DFT results

## vertical heterostructure of anti-aligned MoS2 (bottom, AbA) and WS2 (top, BaB) monolayers, stacking order: bottom → top, anions: uppercase, in-plane lattices: strained to match
optB86b-vdW results
remark: not checked against measurements; sensitive to the choice of valence shells
van der Waals gap (distance between facing atomic planes): 3.066 angstrom

## bilayer α-In2Se3 with AcBbA BcCaB stacking (tetrahedral sides facing each other), ε_biaxial = +2%, registry given bottom first, anions in caps
optB86b-vdW results
remark: not checked against measurements; a layer's own planes slip at some shifts, so it may keep its form only by symmetry; sensitive to the choice of valence shells
van der Waals gap (distance between facing atomic planes): 2.995 angstrom

## a parallel bilayer of HfSe2 on GaSe in AbbA BcA stacking, sites lettered from the bottom, anions in capitals, strained to a common lattice
rev-vdW-DF2 results
remark: not checked against measurements; sensitive to the choice of valence shells
van der Waals gap (distance between facing atomic planes): 3.125 angstrom

## bilayer SnS2 stacked AbC AcB with one layer rotated in plane by 180°, ε_biaxial = -2%, registry given bottom first, anions in caps
r2SCAN+rVV10 results
remark: not checked against measurements
van der Waals gap (distance between facing atomic planes): 3.103 angstrom
dipole potential step (upper vacuum relative to lower vacuum): 2.1 mV
interlayer shear mode of rigid layers: 17.8 cm^-1
LB mode frequency (rigid-layer approximation): 31.8 cm^-1
atom-averaged electrostatic potential of the upper layer minus that of the lower layer: 2.7 mV
bottom-to-top interlayer electron transfer Δn: -0.06 ×10¹² cm⁻²

## monolayer PtSe2 on monolayer SnS2 (parallel, AbC AbC stacking), stacking order: bottom → top, anions: uppercase, in-plane lattices: strained to match
DFT (LDA) results
remark: not checked against measurements
van der Waals gap (distance between facing atomic planes): 2.553 angstrom
dipole potential step (upper vacuum relative to lower vacuum): -16.5 mV
interlayer shear mode of rigid layers: 27.3 cm^-1
LB mode frequency (rigid-layer approximation): 29.3 cm^-1

## a parallel bilayer of H-WTe2 on H-MoTe2 in AbA BcB stacking, sites lettered from the bottom, anions in capitals, strained to a common lattice
DFT (LDA) results
remark: not checked against measurements
van der Waals gap (distance between facing atomic planes): 3.353 angstrom
dipole potential step (upper vacuum relative to lower vacuum): -21.7 mV
interlayer shear mode of rigid layers: 16.6 cm^-1
LB mode frequency (rigid-layer approximation): 23.8 cm^-1

## bilayer of α-In2Se3-type Ga2S3 (fourfold side down) in AbBcA BcCaB stacking, site letters run upward through the stack, cations lowercase and anions uppercase
r2SCAN+rVV10 results
van der Waals gap (distance between facing atomic planes): 3.155 angstrom
interlayer shear mode of rigid layers: 15.9 cm^-1
LB mode frequency (rigid-layer approximation): 27.6 cm^-1

## bilayer PtS2 stacked AbC AcB with one layer rotated in plane by 180°, P = 2 GPa along the layer normal, ABC notation starting at the bottom, uppercase for anion sites
DFT (LDA) results
remark: not checked against measurements
van der Waals gap (distance between facing atomic planes): 2.456 angstrom
dipole potential step (upper vacuum relative to lower vacuum): 167.0 mV
interlayer shear mode of rigid layers: 27.7 cm^-1
LB mode frequency (rigid-layer approximation): 45.4 cm^-1
atom-averaged electrostatic potential of the upper layer minus that of the lower layer: 154.7 mV

## 2L BN (parallel, Ab/Bc), P = 2 GPa along the layer normal, ABC notation starting at the bottom, uppercase for anion sites
rev-vdW-DF2 results
remark: not checked against measurements; sensitive to the choice of valence shells
van der Waals gap (distance between facing atomic planes): 3.131 angstrom

## bilayer ZrSe2 stacked AbC AcB with one layer rotated in plane by 180°, ε_biaxial = +4%, registry given bottom first, anions in caps
r2SCAN+rVV10 results
remark: not checked against measurements
van der Waals gap (distance between facing atomic planes): 3.158 angstrom
dipole potential step (upper vacuum relative to lower vacuum): 28.8 mV
interlayer shear mode of rigid layers: 13.6 cm^-1
LB mode frequency (rigid-layer approximation): 30.5 cm^-1
atom-averaged electrostatic potential of the upper layer minus that of the lower layer: 22.5 mV
bottom-to-top interlayer electron transfer Δn: -0.71 ×10¹² cm⁻²

## 0°-aligned PtSe2 van der Waals bilayer with no lateral offset (AbC AbC), site letters run upward through the stack, cations lowercase and anions uppercase
DFT (LDA) results
remark: not checked against measurements; rough, as the gap is nearly or fully closed
van der Waals gap (distance between facing atomic planes): 2.332 angstrom
interlayer shear mode of rigid layers: 33.4 cm^-1
LB mode frequency (rigid-layer approximation): 35.5 cm^-1

## two-layer vdW heterostructure stacked AbA BcB with WSe2 beneath WSSe (S-W-Se from the bottom), stacking order: bottom → top, anions: uppercase, in-plane lattices: strained to match
DFT (LDA) results
remark: not checked against measurements
van der Waals gap (distance between facing atomic planes): 2.948 angstrom
dipole potential step (upper vacuum relative to lower vacuum): 508.2 mV
interlayer shear mode of rigid layers: 18.9 cm^-1
LB mode frequency (rigid-layer approximation): 27.6 cm^-1

## bilayer of WSSe (Se-W-S from the bottom) on WSSe (S-W-Se from the bottom) in AbA BaB stacking, site letters run upward through the stack, cations lowercase and anions uppercase
optB86b-vdW results
remark: not checked against measurements; sensitive to the choice of valence shells
van der Waals gap (distance between facing atomic planes): 3.212 angstrom

## AbA BaC structure of the antiparallel (AP) bilayer with MgCl2 above H-MoTe2, stacking order: bottom → top, anions: uppercase, in-plane lattices: strained to match
optB86b-vdW results
remark: not checked against measurements; sensitive to the choice of valence shells
van der Waals gap (distance between facing atomic planes): 3.417 angstrom

## a bilayer of MoSSe (Se-Mo-S from the bottom) on WSe2 in AbA BcB stacking, sites lettered from the bottom, anions in capitals, strained to a common lattice
rev-vdW-DF2 results
remark: not checked against measurements; sensitive to the choice of valence shells
van der Waals gap (distance between facing atomic planes): 3.195 angstrom

## AbA BcB-stacked WSe2 bilayer at 0° twist, ε_biaxial = -2%, registry given bottom first, anions in caps
r2SCAN+rVV10 results
remark: not checked against measurements
van der Waals gap (distance between facing atomic planes): 3.315 angstrom
dipole potential step (upper vacuum relative to lower vacuum): -40.6 mV
interlayer shear mode of rigid layers: 13.4 cm^-1
LB mode frequency (rigid-layer approximation): 24.3 cm^-1
VB splitting at K (top two bands): 46 meV
atom-averaged electrostatic potential of the upper layer minus that of the lower layer: -38.8 mV

## bilayer InSe (parallel, AbbA BccB stacking), ε_biaxial = +1%, registry given bottom first, anions in caps
r2SCAN+rVV10 results
remark: not checked against measurements
van der Waals gap (distance between facing atomic planes): 3.104 angstrom
dipole potential step (upper vacuum relative to lower vacuum): 3.5 mV
interlayer shear mode of rigid layers: 13.1 cm^-1
LB mode frequency (rigid-layer approximation): 22.9 cm^-1
atom-averaged electrostatic potential of the upper layer minus that of the lower layer: 2.7 mV
bottom-to-top interlayer electron transfer Δn: 0.26 ×10¹² cm⁻²

## bilayer heterostructure of H-MoSTe atop WSe2 (stacking sequence AbA BaB, S-Mo-Te with S at the interface), stacking order: bottom → top, anions: uppercase, in-plane lattices: strained to match
DFT (LDA) results
remark: not checked against measurements
van der Waals gap (distance between facing atomic planes): 2.972 angstrom
dipole potential step (upper vacuum relative to lower vacuum): 1300.2 mV
interlayer shear mode of rigid layers: 17.4 cm^-1
LB mode frequency (rigid-layer approximation): 30.9 cm^-1

## an antiparallel bilayer of SnS2 on H-MoTe2 in AbA BaC stacking, sites lettered from the bottom, anions in capitals, strained to a common lattice
r2SCAN+rVV10 results
remark: not checked against measurements
van der Waals gap (distance between facing atomic planes): 3.272 angstrom
dipole potential step (upper vacuum relative to lower vacuum): -118.4 mV
interlayer shear mode of rigid layers: 18.0 cm^-1
LB mode frequency (rigid-layer approximation): 29.1 cm^-1
bottom-to-top interlayer electron transfer Δn: 4.97 ×10¹² cm⁻²

## AbA BcB-stacked MoSe2 bilayer at 0° twist, ε_biaxial = +2%, registry given bottom first, anions in caps
DFT (LDA) results
remark: not checked against measurements
van der Waals gap (distance between facing atomic planes): 2.989 angstrom
dipole potential step (upper vacuum relative to lower vacuum): -79.6 mV
interlayer shear mode of rigid layers: 20.8 cm^-1
LB mode frequency (rigid-layer approximation): 31.5 cm^-1
VB splitting at K (top two bands): 89 meV
atom-averaged electrostatic potential of the upper layer minus that of the lower layer: -76.2 mV

## antiparallel bilayer of GaSe-type AlS on H-MoTe2 in AbA BaaB stacking, stacking order: bottom → top, anions: uppercase, in-plane lattices: strained to match
rev-vdW-DF2 results
remark: not checked against measurements; sensitive to the choice of valence shells
van der Waals gap (distance between facing atomic planes): 3.355 angstrom

## antiparallel bilayer of MoSi2N4 in AbBcBbA CbBaBbC stacking, site letters run upward through the stack, cations lowercase and anions uppercase
r2SCAN+rVV10 results
van der Waals gap (distance between facing atomic planes): 3.110 angstrom
interlayer shear mode of rigid layers: 10.0 cm^-1
LB mode frequency (rigid-layer approximation): 31.8 cm^-1

## a parallel bilayer of HfS2 in AbC AbC stacking, sites lettered from the bottom, anions in capitals
optB86b-vdW results
remark: not checked against measurements; sensitive to the choice of valence shells
van der Waals gap (distance between facing atomic planes): 2.954 angstrom

## bilayer van der Waals heterostructure of HfS2 on GaS in the antiparallel AbbA BaC configuration, stacking order: bottom → top, anions: uppercase, in-plane lattices: strained to match
rev-vdW-DF2 results
remark: not checked against measurements; sensitive to the choice of valence shells
van der Waals gap (distance between facing atomic planes): 3.114 angstrom

## AbA BcB-stacked MoS2 bilayer at 0° twist, P = 2 GPa along the layer normal, ABC notation starting at the bottom, uppercase for anion sites
DFT (LDA) results
remark: not checked against measurements
van der Waals gap (distance between facing atomic planes): 2.709 angstrom
dipole potential step (upper vacuum relative to lower vacuum): -115.6 mV
interlayer shear mode of rigid layers: 33.3 cm^-1
LB mode frequency (rigid-layer approximation): 51.4 cm^-1
VB splitting at K (top two bands): 131 meV
atom-averaged electrostatic potential of the upper layer minus that of the lower layer: -111.3 mV

## bilayer van der Waals heterostructure of PtSe2 on GaSe in the antiparallel AbbA BaC configuration, stacking order: bottom → top, anions: uppercase, in-plane lattices: strained to match
optB86b-vdW results
remark: not checked against measurements; sensitive to the choice of valence shells
van der Waals gap (distance between facing atomic planes): 3.138 angstrom

## a parallel bilayer of H-MoTe2 in AbA BcB stacking, sites lettered from the bottom, anions in capitals
r2SCAN+rVV10 results
van der Waals gap (distance between facing atomic planes): 3.572 angstrom
interlayer shear mode of rigid layers: 14.4 cm^-1
LB mode frequency (rigid-layer approximation): 23.3 cm^-1

## AbA BcB-stacked WS2 bilayer at 0° twist, P = 2 GPa along the layer normal, ABC notation starting at the bottom, uppercase for anion sites
r2SCAN+rVV10 results
remark: not checked against measurements
van der Waals gap (distance between facing atomic planes): 2.930 angstrom
dipole potential step (upper vacuum relative to lower vacuum): -81.9 mV
interlayer shear mode of rigid layers: 21.9 cm^-1
LB mode frequency (rigid-layer approximation): 39.0 cm^-1
VB splitting at K (top two bands): 93 meV
atom-averaged electrostatic potential of the upper layer minus that of the lower layer: -80.7 mV

## vdW bilayer of Ga2Se3 with α-In2Se3-type layers stacked AbBcA BaCcB and their four-coordinate sides pointing away from each other, site letters run upward through the stack, cations lowercase and anions uppercase
rev-vdW-DF2 results
remark: not checked against measurements; sensitive to the choice of valence shells
van der Waals gap (distance between facing atomic planes): 3.097 angstrom

## a parallel bilayer of HfSe2 on ZrSe2 in AbC AbC stacking, sites lettered from the bottom, anions in capitals, strained to a common lattice
rev-vdW-DF2 results
remark: not checked against measurements; sensitive to the choice of valence shells
van der Waals gap (distance between facing atomic planes): 2.990 angstrom

## bilayer of GaSe-type In2SSe (Se-In-In-S from the bottom) on InSe in AbbA BaaB stacking, stacking order: bottom → top, anions: uppercase, in-plane lattices: strained to match
DFT (LDA) results
remark: not checked against measurements
van der Waals gap (distance between facing atomic planes): 2.958 angstrom
dipole potential step (upper vacuum relative to lower vacuum): -200.0 mV
interlayer shear mode of rigid layers: 12.7 cm^-1
LB mode frequency (rigid-layer approximation): 26.1 cm^-1

## parallel bilayer of CdI2-type PbCl2 on InSe in AbbA BcA stacking, stacking order: bottom → top, anions: uppercase, in-plane lattices: strained to match
r2SCAN+rVV10 results
remark: not checked against measurements
van der Waals gap (distance between facing atomic planes): 3.025 angstrom
dipole potential step (upper vacuum relative to lower vacuum): 85.9 mV
interlayer shear mode of rigid layers: 13.1 cm^-1
LB mode frequency (rigid-layer approximation): 24.2 cm^-1
bottom-to-top interlayer electron transfer Δn: -1.47 ×10¹² cm⁻²